Computed values

When Ta(110) slab, initially bare, with Cl surface coverage of 9.8 atoms per square nanometre (0.92 nm² cell) is calculated with r2SCAN+rVV10, the mean atoms-in-molecules (AIM) charge by Bader partitioning for added Cl with Ta coordination number 3 is -0.67 e and the average Cl–Ta bond length of added Cl bonded to 3 Ta is 2.567 angstrom. We ran r2SCAN+rVV10 on an otherwise bare NiSi(010) slab (Pnma, with b the smallest lattice parameter) carrying 3.5 O adatoms per nm² (1.13 nm² cell) (remark: a rebuilt layer, which a real surface needn't reach; the starting surface has a lower form) and found that its mean atoms-in-molecules (AIM) charge by Bader partitioning for added O with Si coordination number 2 is -1.64 e and its average O–Si bond length of added O bonded to 2 Si is 1.698 angstrom. When Au(100) slab, initially bare, with S surface coverage of 5.9 atoms per square nanometre (1.34 nm² cell) is calculated with r2SCAN+rVV10 (remark: a rebuilt layer, which a real surface needn't reach), the mean atoms-in-molecules (AIM) charge by Bader partitioning for added S with Au coordination number 3 is -0.31 e and the average S–Au bond length of added S bonded to 3 Au is 2.351 angstrom. We ran r2SCAN+rVV10 on amorphous Si2N2O with 1.7 NH2, 3.4 OH and 3.4 NH per nm², after adsorbing 6.8 HCl per nm² (1.18 nm² cell) (remark: a rebuilt layer, which a real surface needn't reach; one patch of a glass that a learned potential made; the starting surface has a lower form) and found that its mean atoms-in-molecules (AIM) charge by Bader partitioning for added Cl with Si coordination number 1 is -0.78 e and its average Cl–Si bond length of added Cl bonded to 1 Si is 2.037 angstrom. We ran r2SCAN+rVV10 on Ge(110), with one H on each top Ge atom, after adsorbing 4.4 HF per nm² (1.36 nm² cell) (remark: a rebuilt layer, which a real surface needn't reach) and found that its mean atoms-in-molecules (AIM) charge by Bader partitioning for added F with Ge coordination number 1 is -0.72 e and its average F–Ge bond length of added F bonded to 1 Ge is 1.730 angstrom. When F-covered Si(111) at 3.9 F atoms/nm², starting from the clean (2×2) reconstruction with adatoms and rest atoms (1.53 nm² cell) is calculated with r2SCAN+rVV10, the mean atoms-in-molecules (AIM) charge by Bader partitioning for added F with Si coordination number 1 is -0.88 e and the average F–Si bond length of added F bonded to 1 Si is 1.604 angstrom. When monolayer-H-terminated 4H-SiC(000-1), one H per surface C atom, after adsorbing 4.1 HCl per nm² (0.98 nm² cell) is calculated with r2SCAN+rVV10 (remark: a rebuilt layer, which a real surface needn't reach; on the hexagonally stacked one of this polytype's two terraces), the mean atoms-in-molecules (AIM) charge by Bader partitioning for added H with C coordination number 1 is -0.02 e and the average H–C bond length of added H bonded to 1 C is 1.085 angstrom. When initially bare Ag(111), after adsorbing 4.6 Br per nm² (0.86 nm² cell) is calculated with r2SCAN+rVV10, the mean Bader atomic charge q_B of added fcc-site Br bonded to 3 neighboring Ag is -0.43 e and the mean length of the bonds from added Br in a face-centred cubic (fcc) hollow to its 3 Ag neighbours is 2.730 angstrom. When Al2O3 (amorphous, initially bare) after HBr adsorption to a surface coverage of 0.9 per square nanometer (1.11 nm² cell) is calculated with r2SCAN+rVV10 (remark: a rebuilt layer, which a real surface needn't reach; one patch of a glass that a learned potential made), the mean atoms-in-molecules (AIM) charge by Bader partitioning for added H with O coordination number 1 is 0.62 e and the average H–O bond length of added H bonded to 1 O is 0.959 angstrom. We ran r2SCAN+rVV10 on the (0001) surface of hexagonal La2O3, initially bare, after adsorbing 7.5 HBr per square nanometre (1.20 nm² cell) (remark: a rebuilt layer, which a real surface needn't reach) and found that its mean atoms-in-molecules (AIM) charge by Bader partitioning for added Br with La coordination number 3 is -0.73 e and its average Br–La bond length of added Br bonded to 3 La is 3.171 angstrom. When initially bare NiAl(110), after adsorbing 13.0 S per nm² (0.92 nm² cell) is calculated with r2SCAN+rVV10 (remark: a rebuilt layer, which a real surface needn't reach; r2SCAN+rVV10's magnetism here may be an artefact), the mean atoms-in-molecules (AIM) charge by Bader partitioning for added S with Al coordination number 3 is -1.56 e and the average S–Al bond length of added S bonded to 3 Al is 2.307 angstrom. When initially bare tetragonal SrTiO3(001), SrO-ended, after replacing 7.4 O per nm² by 2 F each (1.21 nm² cell) is calculated with r2SCAN+rVV10 (remark: a rebuilt layer, which a real surface needn't reach), the mean atoms-in-molecules (AIM) charge by Bader partitioning for added F with Sr coordination number 3 is -0.86 e and the average F–Sr bond length of added F bonded to 3 Sr is 2.473 angstrom.